{"formula": "(100)-oriented monoclinic LiAsO3 surface", "sg": "C2/c, no. 15", "case": "terminated by a half layer of Li, with O beneath", "xc": "r²SCAN", "surface energy [J/m2]": 0.6}
{"formula": "(100)-oriented orthorhombic Sc6Pd5Ge surface", "sg": "Immm, no. 71", "case": "Sc6Pd5Ge-terminated, with Sc6Pd5Ge beneath", "xc": "r²SCAN", "surface energy [J/m2]": 1.2}
{"formula": "(010)-oriented orthorhombic Y2W3O12 surface", "case": "terminated by 2 O, with 2 O, W and 2 W beneath", "xc": "r²SCAN", "surface energy [J/m2]": 0.6}
{"formula": "(10-10)-oriented trigonal BaSrGa2Si2 surface", "sg": "P-3m1, no. 164", "case": "terminated by a half layer of BaSr, with GaSi beneath", "xc": "r²SCAN", "surface energy [J/m2]": 0.9}
{"formula": "(110)-oriented cubic CuBC4N4 surface", "sg": "P-43m, no. 215", "case": "N-terminated, with C beneath", "xc": "r²SCAN", "surface energy [J/m2]": 0.3}
{"formula": "(10-1)-oriented α-PrB3O6 surface", "case": "terminated by 2 O, with B beneath", "xc": "r²SCAN", "surface energy [J/m2]": 0.5}
{"formula": "(110)-oriented orthorhombic Ca2IrO4 surface", "sg": "Cmmm, no. 65", "case": "terminated by a half layer of Ca, with O beneath", "xc": "r²SCAN", "surface energy [J/m2]": 1.1}
{"formula": "(31-1)-oriented monoclinic Cs2Li3I5 surface", "sg": "C2/m, no. 12", "case": "Li-terminated, with Cs beneath", "xc": "r2SCAN+rVV10", "surface energy [J/m2]": 0.2}
{"formula": "CdSiN2", "sg": "Pna21", "case": "(010) surface, ending in N over CdSi", "xc": "r²SCAN", "surface energy [J/m2]": 1.9}
{"formula": "Zr3ZnO", "sg": "Cmcm", "case": "(010) surface, ending in half a plane of O over Zr", "xc": "r²SCAN", "surface energy [J/m2]": 1.6}
{"formula": "(110)-oriented columbite-type MgV2O6 surface", "case": "O-terminated, with O and V beneath", "xc": "r²SCAN", "surface energy [J/m2]": 0.8}
{"formula": "(20-1)-oriented monoclinic Cr5S8 surface", "sg": "C2/m, no. 12", "case": "terminated by a half layer of Cr, with 3 S beneath", "xc": "r²SCAN", "surface energy [J/m2]": 0.6}
{"formula": "Sc6InS3", "sg": "P21/m", "case": "(100) surface, ending in In over Sc", "xc": "r²SCAN", "surface energy [J/m2]": 1.1}
{"formula": "(11-20)-oriented rhombohedral CdAlSbSe surface", "sg": "R3m, no. 160", "case": "CdAlSbSe-terminated, with CdAlSbSe beneath", "xc": "r2SCAN+rVV10", "surface energy [J/m2]": 0.6}
{"formula": "(110)-oriented tetragonal CrRhSnO6 surface", "sg": "P4_2nm, no. 102", "case": "terminated by 3 O, with Cr2Rh2Sn2O6 beneath", "xc": "r²SCAN", "surface energy [J/m2]": 1.1}
{"formula": "SrNiGe", "sg": "Pnma", "case": "(100) surface, ending in Ge over Sr", "xc": "r²SCAN", "surface energy [J/m2]": 0.9}